Ca2Sc2CBi2 (space group I4/mmm) / DFT (r2SCAN) / colour CIELAB (L*) 71 / colour CIELAB (a*) -7 / colour CIELAB (b*) 0.00 / colour CIELAB (C*) 7